Computed values

gallium aluminum chromium oxide GaAlCr2O6 (No. 146) / r2SCAN+U / volume: 9.4 Å³ per atom
6H-barium titanate / DFT (r2SCAN) / mean Bader charge (Ba): 1.59 e / mean Bader charge (Ti): 2.31 e / mean Bader charge (O): -1.30 e
Pd5CuZn6 intermetallic (No. 65) / DFT (r2SCAN) / resistivity times mean free path along worst axis: 14.7 ×10⁻¹⁶ Ω m²
calcium niobium oxide Ca2Nb3O8 (No. 12) / DFT (r2SCAN) / elastic constant (C44): 21.7 GPa / elastic constant (C55): 68.6 GPa / elastic constant (C66): 29.9 GPa / elastic constant (C15): -0.3 GPa / elastic constant (C25): -5.5 GPa / elastic constant (C35): -11.9 GPa